According to r2SCAN, O-site F in amorphous In-Zn mixed oxide ([In]:[Zn] = 1:5) (at an O position whose bonds to Zn were 1.93, 1.99, 2.04 and 2.07 Å long before the defect was created) (remark: a learned potential made the glass; not checked against measurements; one site in one model) has a reaction energy ΔE for V_O (charge 0) + ½F₂ → filled site (charge +1) with E_F at the conduction band minimum (negative if favourable) of -5.23 eV and a reaction energy ΔE for V_O (charge +2) + ½F₂ → filled site (charge +1) with E_F at the conduction band minimum (negative if favourable) of -3.99 eV. According to HSE06, O-site N in amorphous In-Ga mixed oxide ([In]:[Ga] = 1:1) (on a threefold-coordinated O site with In neighbors at 2.05, 2.06 and 2.09 Å in the pristine host) (remark: a learned potential made the glass; not checked against measurements, and a related check on crystals missed; one site in one model) has a reaction energy ΔE for V_O (charge 0) + ½N₂ → filled site (charge -1) with E_F at the conduction band minimum (negative if favourable) of 1.19 eV and a reaction energy ΔE for V_O (charge +2) + ½N₂ → filled site (charge -1) with E_F at the conduction band minimum (negative if favourable) of -0.03 eV. According to DD-PBE0, N_O in low-density a-InGaZnO₄ (5.53 g/cm³) (threefold O site in the pristine host, with Ga at 1.86 Å, Zn at 1.96 Å and In at 2.11 Å) (remark: a learned potential made the glass; not checked against measurements, and a related check on crystals missed; one site in one model) has a reaction energy ΔE for V_O (charge 0) + ½N₂ → filled site (charge -1) with E_F at the conduction band minimum (negative if favourable) of -0.57 eV and a reaction energy ΔE for V_O (charge +2) + ½N₂ → filled site (charge -1) with E_F at the conduction band minimum (negative if favourable) of -1.57 eV. According to HSE06, N_O in amorphous In-Ga-Zn-O (In:Ga:Zn = 3:2:1) (O site, originally CN = 3 with r(O–Ga) = 1.86, 1.95 Å and r(O–In) = 2.15 Å) (remark: a learned potential made the glass; not checked against measurements, and a related check on crystals missed; one site in one model) has a reaction energy ΔE for V_O (charge 0) + ½N₂ → filled site (charge -1) with E_F at the conduction band minimum (negative if favourable) of -0.24 eV and a reaction energy ΔE for V_O (charge +2) + ½N₂ → filled site (charge -1) with E_F at the conduction band minimum (negative if favourable) of 0.39 eV. According to HISS, N on O's site in amorphous In-Ga oxide (In:Ga = 2:1) (at an O site originally bonded to Ga at 1.90 Å, In at 2.03 Å, In at 2.18 Å) (remark: a learned potential made the glass; not checked against measurements, and a related check on crystals missed; one site in one model) has a reaction energy ΔE for V_O (charge 0) + ½N₂ → filled site (charge -1) with E_F at the conduction band minimum (negative if favourable) of 0.98 eV and a reaction energy ΔE for V_O (charge +2) + ½N₂ → filled site (charge -1) with E_F at the conduction band minimum (negative if favourable) of 0.76 eV. At the r2SCAN level, F_O in amorphous In-Ga-Zn-O (In:Ga:Zn = 2:3:1) (site: O, original bond lengths: O–Ga 1.86 and 2.06 Å, O–In 2.20 and 2.23 Å) (remark: a learned potential made the glass; not checked against measurements; one site in one model) shows a reaction energy ΔE for V_O (charge 0) + ½F₂ → filled site (charge +1) with E_F at the conduction band minimum (negative if favourable) of -4.46 eV and a reaction energy ΔE for V_O (charge +2) + ½F₂ → filled site (charge +1) with E_F at the conduction band minimum (negative if favourable) of -4.27 eV. At the DD-PBE0 level, Cl on O's site in amorphous In-Zn oxide (In:Zn = 2:1) (at an O site originally bonded to Zn at 1.96 Å, Zn at 2.04 Å, In at 2.13 Å, In at 2.20 Å) (remark: a learned potential made the glass; not checked against measurements; one site in one model) shows a reaction energy ΔE for V_O (charge 0) + ½Cl₂ → filled site (charge +1) with E_F at the conduction band minimum (negative if favourable) of -1.53 eV and a reaction energy ΔE for V_O (charge +2) + ½Cl₂ → filled site (charge +1) with E_F at the conduction band minimum (negative if favourable) of -1.47 eV. According to HSE06, N on O's site in amorphous In-Zn oxide (In:Zn = 1:2) (at an O site originally bonded to Zn at 1.88 Å, Zn at 1.92 Å, Zn at 1.94 Å, Zn at 2.12 Å) (remark: a learned potential made the glass; not checked against measurements, and a related check on crystals missed; one site in one model) has a reaction energy ΔE for V_O (charge 0) + ½N₂ → filled site (charge -1) with E_F at the conduction band minimum (negative if favourable) of 1.08 eV and a reaction energy ΔE for V_O (charge +2) + ½N₂ → filled site (charge -1) with E_F at the conduction band minimum (negative if favourable) of 1.87 eV. According to HISS, F on O's site in amorphous In-Ga-Zn oxide (In:Ga:Zn = 5:1:3) (at an O site originally bonded to Ga at 1.79 Å, Zn at 1.88 Å, In at 2.10 Å) (remark: a learned potential made the glass; not checked against measurements; one site in one model) has a reaction energy ΔE for V_O (charge 0) + ½F₂ → filled site (charge +1) with E_F at the conduction band minimum (negative if favourable) of -4.59 eV and a reaction energy ΔE for V_O (charge +2) + ½F₂ → filled site (charge +1) with E_F at the conduction band minimum (negative if favourable) of -4.60 eV. At the DD-PBE0 level, N on O's site in amorphous In-Ga-Zn oxide (In:Ga:Zn = 1:2:1) (at an O site originally bonded to Ga at 1.82 Å, Ga at 1.85 Å, Ga at 2.09 Å) (remark: a learned potential made the glass; not checked against measurements, and a related check on crystals missed; one site in one model) shows a reaction energy ΔE for V_O (charge 0) + ½N₂ → filled site (charge -1) with E_F at the conduction band minimum (negative if favourable) of -0.28 eV and a reaction energy ΔE for V_O (charge +2) + ½N₂ → filled site (charge -1) with E_F at the conduction band minimum (negative if favourable) of -2.32 eV. According to HSE06, N_O in amorphous In-Ga-Zn-O (In:Ga:Zn = 2:1:3) (site: O, original bond lengths: O–Zn 1.98 and 2.08 Å, O–In 2.17 and 2.22 Å) (remark: a learned potential made the glass; not checked against measurements, and a related check on crystals missed; one site in one model) has a reaction energy ΔE for V_O (charge 0) + ½N₂ → filled site (charge -1) with E_F at the conduction band minimum (negative if favourable) of 0.30 eV and a reaction energy ΔE for V_O (charge +2) + ½N₂ → filled site (charge -1) with E_F at the conduction band minimum (negative if favourable) of 0.62 eV. According to HISS, Cl_O in amorphous In-Ga-Zn-O (In:Ga:Zn = 1:3:6) (O site, originally CN = 3 with r(O–Ga) = 1.82, 1.83 Å and r(O–Zn) = 1.98 Å) (remark: a learned potential made the glass; not checked against measurements; one site in one model) has a reaction energy ΔE for V_O (charge 0) + ½Cl₂ → filled site (charge +1) with E_F at the conduction band minimum (negative if favourable) of -0.48 eV and a reaction energy ΔE for V_O (charge +2) + ½Cl₂ → filled site (charge +1) with E_F at the conduction band minimum (negative if favourable) of -2.75 eV. At the r2SCAN level, N_O in amorphous In-Ga-Zn-O (In:Ga:Zn = 1:3:2) (O site, original bond lengths 1.85 Å (Ga), 2.09 Å (In), 2.09 Å (In)) (remark: a learned potential made the glass; not checked against measurements, and a related check on crystals missed; one site in one model) shows a reaction energy ΔE for V_O (charge 0) + ½N₂ → filled site (charge -1) with E_F at the conduction band minimum (negative if favourable) of 0.55 eV and a reaction energy ΔE for V_O (charge +2) + ½N₂ → filled site (charge -1) with E_F at the conduction band minimum (negative if favourable) of 0.80 eV. At the DD-PBE0 level, O-site F in amorphous In-Ga mixed oxide ([In]:[Ga] = 3:1) (O site, originally CN = 3 with r(O–Ga) = 1.84, 1.88 Å and r(O–In) = 2.18 Å) (remark: a learned potential made the glass; not checked against measurements; one site in one model) shows a reaction energy ΔE for V_O (charge 0) + ½F₂ → filled site (charge +1) with E_F at the conduction band minimum (negative if favourable) of -4.17 eV and a reaction energy ΔE for V_O (charge +2) + ½F₂ → filled site (charge +1) with E_F at the conduction band minimum (negative if favourable) of -4.58 eV. At the HSE06 (relaxed in HSE06) level, F_O in amorphous In-Ga-Zn-O (In:Ga:Zn = 1:1:2) (O site, original bond lengths 1.82 Å (Ga), 1.96 Å (Zn), 1.97 Å (Zn)) (remark: a learned potential made the glass; not checked against measurements; one site in one model) shows a reaction energy ΔE for V_O (charge 0) + ½F₂ → filled site (charge +1) with E_F at the conduction band minimum (negative if favourable) of -4.35 eV and a reaction energy ΔE for V_O (charge +2) + ½F₂ → filled site (charge +1) with E_F at the conduction band minimum (negative if favourable) of -4.68 eV. According to HISS, F_O in amorphous In-Ga-Zn-O (In:Ga:Zn = 3:1:2) (on a threefold-coordinated O site with In neighbors at 2.07, 2.13 and 2.15 Å in the pristine host) (remark: a learned potential made the glass; not checked against measurements; one site in one model) has a reaction energy ΔE for V_O (charge 0) + ½F₂ → filled site (charge +1) with E_F at the conduction band minimum (negative if favourable) of -5.40 eV and a reaction energy ΔE for V_O (charge +2) + ½F₂ → filled site (charge +1) with E_F at the conduction band minimum (negative if favourable) of -4.78 eV. According to r2SCAN, N_O in amorphous In-Ga-Zn-O (In:Ga:Zn = 2:1:2) (fourfold-coordinated O site, originally 1.88 Å from Zn, 2.07 Å from Ga, 2.16 and 2.34 Å from two In) (remark: a learned potential made the glass; not checked against measurements, and a related check on crystals missed; one site in one model) has a reaction energy ΔE for V_O (charge 0) + ½N₂ → filled site (charge -1) with E_F at the conduction band minimum (negative if favourable) of 0.26 eV and a reaction energy ΔE for V_O (charge +2) + ½N₂ → filled site (charge -1) with E_F at the conduction band minimum (negative if favourable) of 1.14 eV. At the HSE06 (relaxed in HSE06) level, O-site N in amorphous Ga-Zn mixed oxide ([Ga]:[Zn] = 5:1) (on a threefold-coordinated O site with Ga neighbors at 1.84, 1.92 and 1.96 Å in the pristine host) (remark: a learned potential made the glass; not checked against measurements, and a related check on crystals missed; one site in one model) shows a reaction energy ΔE for V_O (charge 0) + ½N₂ → filled site (charge -1) with E_F at the conduction band minimum (negative if favourable) of -1.03 eV and a reaction energy ΔE for V_O (charge +2) + ½N₂ → filled site (charge -1) with E_F at the conduction band minimum (negative if favourable) of -1.37 eV. According to HSE06, F_O in amorphous In-Ga-Zn-O (In:Ga:Zn = 1:1:4) (O site, d(O–Zn) = 1.91, 1.95, 1.96 Å and d(O–In) = 2.18 Å in the defect-free cell) (remark: a learned potential made the glass; not checked against measurements; one site in one model) has a reaction energy ΔE for V_O (charge 0) + ½F₂ → filled site (charge +1) with E_F at the conduction band minimum (negative if favourable) of -4.46 eV and a reaction energy ΔE for V_O (charge +2) + ½F₂ → filled site (charge +1) with E_F at the conduction band minimum (negative if favourable) of -4.75 eV. At the HSE06 level, O-site F in amorphous In-Ga mixed oxide ([In]:[Ga] = 1:5) (arithmetic mean of 5 sites, each with 1 In and 2 Ga adjacent to the replaced O atom) (remark: a learned potential made the glass; not checked against measurements) shows a reaction energy ΔE for V_O (charge +2) + ½F₂ → filled site (charge +1) with E_F at the conduction band minimum (negative if favourable) of -5.57 eV. According to r2SCAN, O-site N in amorphous In-Ga mixed oxide ([In]:[Ga] = 1:2) (O site, original bond lengths 1.83 Å (Ga), 2.06 Å (In), 2.15 Å (In)) (remark: a learned potential made the glass; not checked against measurements, and a related check on crystals missed; one site in one model) has a reaction energy ΔE for V_O (charge 0) + ½N₂ → filled site (charge -1) with E_F at the conduction band minimum (negative if favourable) of -0.11 eV and a reaction energy ΔE for V_O (charge +2) + ½N₂ → filled site (charge -1) with E_F at the conduction band minimum (negative if favourable) of 0.00 eV. According to r2SCAN, Cl_O in amorphous In-Ga-Zn-O (In:Ga:Zn = 10:1:1) (O site with Ga–O = 1.86 Å and In–O = 2.18, 2.24, 2.28 Å before defect formation) (remark: a learned potential made the glass; not checked against measurements; one site in one model; includes a lasting rearrangement of the glass) has a reaction energy ΔE for V_O (charge 0) + ½Cl₂ → filled site (charge +1) with E_F at the conduction band minimum (negative if favourable) of -2.40 eV and a reaction energy ΔE for V_O (charge +2) + ½Cl₂ → filled site (charge +1) with E_F at the conduction band minimum (negative if favourable) of -1.75 eV. According to DD-PBE0, F_O in amorphous In-Ga-Zn-O (In:Ga:Zn = 4:1:1) (at an O position whose bonds to In were 2.05, 2.18, 2.26 and 2.46 Å long before the defect was created) (remark: a learned potential made the glass; not checked against measurements; one site in one model) has a reaction energy ΔE for V_O (charge 0) + ½F₂ → filled site (charge +1) with E_F at the conduction band minimum (negative if favourable) of -4.62 eV and a reaction energy ΔE for V_O (charge +2) + ½F₂ → filled site (charge +1) with E_F at the conduction band minimum (negative if favourable) of -4.27 eV. According to HSE06 (relaxed in HSE06), one N atom replacing one O atom in a-Ga₂O₃ (on a threefold-coordinated O site with Ga neighbors at 1.86, 1.89 and 1.96 Å in the pristine host) (remark: a learned potential made the glass; not checked against measurements, and a related check on crystals missed; one site in one model) has a reaction energy ΔE for V_O (charge 0) + ½N₂ → filled site (charge -1) with E_F at the conduction band minimum (negative if favourable) of -1.32 eV. According to r2SCAN, O-site F in amorphous Ga-Zn mixed oxide ([Ga]:[Zn] = 1:1) (O site, originally CN = 3 with r(O–Ga) = 1.83, 1.88 Å and r(O–Zn) = 1.99 Å) (remark: a learned potential made the glass; not checked against measurements; one site in one model) has a reaction energy ΔE for V_O (charge 0) + ½F₂ → filled site (charge +1) with E_F at the conduction band minimum (negative if favourable) of -4.33 eV and a reaction energy ΔE for V_O (charge +2) + ½F₂ → filled site (charge +1) with E_F at the conduction band minimum (negative if favourable) of -5.18 eV. According to HISS, O-site N in amorphous In-Zn mixed oxide ([In]:[Zn] = 1:1) (O site, original bond lengths 1.96 Å (Zn), 2.02 Å (In), 2.14 Å (In)) (remark: a learned potential made the glass; not checked against measurements, and a related check on crystals missed; one site in one model) has a reaction energy ΔE for V_O (charge 0) + ½N₂ → filled site (charge -1) with E_F at the conduction band minimum (negative if favourable) of 0.78 eV and a reaction energy ΔE for V_O (charge +2) + ½N₂ → filled site (charge -1) with E_F at the conduction band minimum (negative if favourable) of 0.58 eV. At the HSE06 (relaxed in HSE06) level, Cl on O's site in amorphous In-Zn oxide (In:Zn = 5:1) (mean over sites) (remark: a learned potential made the glass; not checked against measurements; the sites that gave a value needn't be typical) shows a reaction energy ΔE for V_O (charge +2) + ½Cl₂ → filled site (charge +1) with E_F at the conduction band minimum (negative if favourable) of -1.41 eV and a reaction energy ΔE for V_O (charge 0) + ½Cl₂ → filled site (charge +1) with E_F at the conduction band minimum (negative if favourable) of -2.65 eV. At the HSE06 level, O-site N in amorphous Ga-Zn mixed oxide ([Ga]:[Zn] = 1:5) (O site with Ga–O = 1.84 Å and Zn–O = 1.96, 2.06, 2.15 Å before defect formation) (remark: a learned potential made the glass; not checked against measurements, and a related check on crystals missed; one site in one model) shows a reaction energy ΔE for V_O (charge 0) + ½N₂ → filled site (charge -1) with E_F at the conduction band minimum (negative if favourable) of -0.26 eV and a reaction energy ΔE for V_O (charge +2) + ½N₂ → filled site (charge -1) with E_F at the conduction band minimum (negative if favourable) of -1.96 eV. At the HSE06 level, F_O in amorphous In-Ga-Zn-O (In:Ga:Zn = 3:1:1) (O site, original bond lengths 1.91 Å (Zn), 2.02 Å (In), 2.03 Å (In)) (remark: a learned potential made the glass; not checked against measurements; one site in one model) shows a reaction energy ΔE for V_O (charge 0) + ½F₂ → filled site (charge +1) with E_F at the conduction band minimum (negative if favourable) of -3.78 eV. At the DD-PBE0 level, F_O in amorphous In-Ga-Zn-O (In:Ga:Zn = 5:1:6) (at an O position whose bonds to Zn were 1.91, 1.93, 1.94 and 1.98 Å long before the defect was created) (remark: a learned potential made the glass; not checked against measurements; one site in one model) shows a reaction energy ΔE for V_O (charge 0) + ½F₂ → filled site (charge +1) with E_F at the conduction band minimum (negative if favourable) of -4.09 eV and a reaction energy ΔE for V_O (charge +2) + ½F₂ → filled site (charge +1) with E_F at the conduction band minimum (negative if favourable) of -4.94 eV.